Simulation summary

[N12] orthorhombic Ti₂BN (Cmcm), neutral B on the N site, supercell size: 32 atoms, reference: pure elements (remark: doubtful: it includes the strain energy of another functional's geometry): defect formation enthalpy ΔH_f = 2.1 eV
[SevenNet-l3i5 (machine-learned potential)] tetragonal strontium aluminum niobate (I4/m), neutral O vacancy (site 2 of 2), supercell size: 40 atoms, reference: pure elements (remark: doubtful): defect formation enthalpy ΔH_f = 5.5 eV
[PET-OMAD-S (machine-learned potential)] trigonal Sc₄Ga₂CN (P3̄m1), neutral Ga on the Sc site (next to 3 N), supercell size: 32 atoms, reference: pure elements: defect formation enthalpy ΔH_f = 2.8 eV
[MACE-MPA-0 (machine-learned potential)] tetragonal Ba₂SrAg₂ (P4/mbm), neutral Sr on the Ag site, supercell size: 30 atoms, reference: pure elements: defect formation enthalpy ΔH_f = 1.5 eV